cubic gallium monophosphide (#216), In substituting for Ga at the (111) coherent twin boundary, rotational twin, charge state 0 | PBEsol on rescaled r²SCAN geometries (VASP) (remark: not checked against measurements) | segregation energy (on the site nearest the fault plane, negative if bound): -0.023 eV
Al (Fm-3m), Hf on Al's site at the intrinsic stacking fault on (111) | PBEsol on rescaled r²SCAN geometries (VASP) (remark: not checked against measurements; the reference site may not be converged) | segregation energy (on the site nearest the fault plane, negative if bound): -0.140 eV
cubic gold (#225), Nb substituting for Au at the (111) coherent twin boundary | RPBE on r²SCAN geometries (remark: not checked against measurements) | segregation energy (on the site nearest the fault plane, negative if bound): 0.069 eV | segregation energy (on the lowest site near the fault, negative if bound): 0.020 eV
cubic germanium (#227), Ga substituting for Ge at an extrinsic stacking fault (ESF) on (111), q = 0, including its carrier, as in heavily doped material | PBEsol on rescaled r²SCAN geometries (VASP) (remark: not checked against measurements) | segregation energy (on the site nearest the fault plane, negative if bound): -0.008 eV | segregation energy (on the lowest site near the fault, negative if bound): -0.008 eV
Ag (Fm-3m), Ni on Ag's site at the top of the slip by 1/6[11-2] on (111) | r2SCAN (remark: not checked against measurements) | segregation energy (on the site nearest the fault plane, negative if bound): 0.032 eV | segregation energy (on the lowest site near the fault, negative if bound): 0.000 eV | change in the fault energy per 1% of sites (estimated for a dilute random solution): 0.6 mJ/m²
GaSb (F-43m), interstitial He at the intrinsic stacking fault on (111), charge 0 | r2SCAN (remark: not checked against measurements) | segregation energy (on the lowest site in the fault, negative if bound): -0.135 eV
GaAs (F-43m), Ti on Ga's site at the extrinsic stacking fault on (111), charge +1 | PBEsol on rescaled r²SCAN geometries (VASP) (remark: not checked against measurements; uncertain by about 0.005 eV from the potential step across the fault) | segregation energy (on the site nearest the fault plane, negative if bound, from the side of the polar fault on which the guest's energy is lower): -0.061 eV | segregation energy (on the lowest site near the fault, negative if bound, from the side of the polar fault on which the guest's energy is lower): -0.081 eV
cubic columbium (#229), Ca substituting for Nb at the unstable stacking fault for 1/2[1-11] slip on (110) | r2SCAN (remark: not checked against measurements) | segregation energy (on the site nearest the fault plane, negative if bound): -0.554 eV | change in the fault energy per 1% of sites (estimated for a dilute random solution): -15.0 mJ/m²
cubic wolfram (#229), Ca substituting for W at the (112) coherent twin boundary | r2SCAN (remark: not checked against measurements; the reference site may not be converged) | segregation energy (on the site nearest the fault plane, negative if bound): -0.176 eV | segregation energy (on the lowest site near the fault, negative if bound): -0.339 eV
BN (F-43m), Sb on N's site at the intrinsic stacking fault on (111), charge 0 | r2SCAN (remark: not checked against measurements) | segregation energy (on the site nearest the fault plane, negative if bound): -0.412 eV | change in the fault energy per 1% of sites (estimated for a dilute random solution): -5.1 mJ/m²
cubic elemental silicon (#227), Se substituting for Si at the (111) coherent twin boundary, charge state 0 | r²SCAN (VASP) (remark: not checked against measurements) | segregation energy (on the site nearest the fault plane, negative if bound): 0.026 eV | segregation energy (on the lowest site near the fault, negative if bound): -0.141 eV
I substituting for one Ti atom at a depth of 2.2 Å in Ti(0001) | r²SCAN+rVV10 on rescaled rev-vdW-DF2 geometries (remark: the same calculation in rev-vdW-DF2 missed its lab check on pure metals; magnetic, but relaxed without spin; reference state: magnetic, but relaxed without spin) | segregation energy (from the like site 4.5 Å deep, negative if this site is favored): 0.57 eV
hexagonal indium mononitride (#186), As substituting for N at an IDB*-type inversion domain boundary on (10-10), charge state 0 | HSE06 on r²SCAN geometries (remark: not checked against measurements) | segregation energy (on the site nearest the fault plane, negative if bound): 0.144 eV | segregation energy (on the lowest site near the fault, negative if bound): -0.014 eV
tetragonal tungsten silicide (#139), Si replacing W at a stacking fault with (110) fault plane, R = 1/4[1-11] | RPBE on r²SCAN geometries (remark: not checked against measurements; the reference site may not be converged) | segregation energy (on the site nearest the fault plane, negative if bound): -0.602 eV
hexagonal elemental ruthenium (#194), Zn substituting for Ru at the I2 intrinsic stacking fault on (0001) | PBEsol on r²SCAN geometries (remark: not checked against measurements; the reference site may not be converged) | segregation energy (on the site nearest the fault plane, negative if bound): -0.449 eV
one Sn atom filling a single Ta vacancy 1.2 Å beneath the Si-terminated (10-12) facet of TaSi2, Sn shifts off the site during geometry optimization | r²SCAN+rVV10 on rescaled rev-vdW-DF2 geometries (remark: the same calculation in rev-vdW-DF2 missed its lab check on pure metals; reference state: metastable, as a structure with a displaced host atom lies lower) | segregation energy (from the like site 4.2 Å deep, negative if this site is favored): -3.32 eV